MACE-MPA-0 (machine-learned potential) gives YFeGa (No. 129) (remark: without LO-TO splitting) a highest-frequency Γ mode without LO–TO splitting of 220 cm-1. PET-OMAD-S (machine-learned potential) gives AsInS₂ (No. 160) (remark: doubtful: it relaxed to a cell whose proportions differ from the given one's by over 8%; without LO-TO splitting) a highest-frequency Γ mode without LO–TO splitting of 266 cm-1. PBEsol predicts that Pb4CdS3Se2 (I4/mmm) (remark: without LO-TO splitting) has a highest-frequency Γ mode without LO–TO splitting of 267 cm-1. MACE-MPA-0 (machine-learned potential) gives Y₄PSe₂S (No. 10) (remark: without LO-TO splitting) a highest-frequency Γ mode without LO–TO splitting of 305 cm-1. CHGNet 0.3.0 (machine-learned potential) gives Ru (-0.8% biaxial strain in the (0001) plane) (remark: without LO-TO splitting) a highest-frequency Γ mode without LO–TO splitting of 102 cm-1. MACE-MPA-0 (machine-learned potential) predicts that Sc₄Pd₃Zn (No. 123) (remark: without LO-TO splitting) has a highest-frequency Γ mode without LO–TO splitting of 201 cm-1. vdW-DF-cx predicts that In2Ge (Fm-3m) (remark: without LO-TO splitting) has a highest-frequency Γ mode without LO–TO splitting of 104 cm-1. PET-OMat-S (machine-learned potential) predicts that Zn₂Cd₄Se₃Te₃ (No. 8) (remark: without LO-TO splitting) has a highest-frequency Γ mode without LO–TO splitting of 189 cm-1.